DFT results

When a Ga atom (bonded to 4 O; 2.49 Å from the defect) at interstitial H (charge -1; as a hydroxyl; nearest metals Ga at 2.5 Å, Zn at 2.5 Å, In at 2.6 Å, In at 2.6 Å and Zn at 3.3 Å) in melt-quenched amorphous InGaZnO4 (quench rate 3 K/ps) is calculated with LAK on r2SCAN geometries (remark: such values missed their lab check; a learned potential made the glass; it may ionize in a larger cell; metals trap two of the electrons, and in HSE06 such forms are almost never as stable as charge +1), the nuclear quadrupole coupling constant C_Q of ⁷¹Ga is -7.0 MHz.